DFT results

AuTiZr2 [#123] by EAM (force field) => bulk modulus 117 GPa
Ga3GdO6 [#146], -1.2% strain applied along the [0001] axis by RS-DDH => computed band gap 4.9 eV
ZnMg4O5 [#166], biaxially strained by +1.6% in the (0001) plane by r2SCAN => average lattice thermal conductivity at 300 K 11.59 W/(m·K), lattice contribution to the thermal conductivity normal to the c axis at 300 K 13.73 W/(m·K), κL along the c axis at 300 K 7.320 W/(m·K), isotropic average of the lattice thermal conductivity tensor at 300 K in the absence of isotopic disorder 12.05 W/(m·K)
Ag2CdPbS2Se2 [Fmm2], +1.2% shear strain between [100] and [010] by HSE06 => E_strained − E_unstrained 0.091 meV per atom, shear stress 0.090 GPa
Co2Y2CSi2 [#12], at p = 1.5 GPa by r2SCAN => a 10.49 Å, lattice constant b 3.855 Å, c 6.761 Å, mass density 5.747 g/cm3, ⟨dNN⟩ 2.137 Å, average distance from the Co site to its first coordination shell 1.759 Å
CuAgCoTi [#99], at p = 2 GPa by LDA => computed band gap 0.0 eV
GaPdLaCa [#216] by r2SCAN => lowest optical phonon frequency at Γ (imaginary shown as negative) 50.12 cm⁻¹
AlSc3N4 [#221], at p = 6 GPa by r2SCAN (remark: without LO-TO splitting) => highest Γ-point phonon frequency 597 cm⁻¹